DFT results

O at the Σ7 (321)[-111] symmetric tilt grain boundary in bcc W, 1.06 solute atoms per nm² / DFT-PBEsol (remark: the same calculation in r2SCAN missed its lab check) / minimum segregation energy over all sites, relative to the most stable bulk W site (negative if bound) -2.93 eV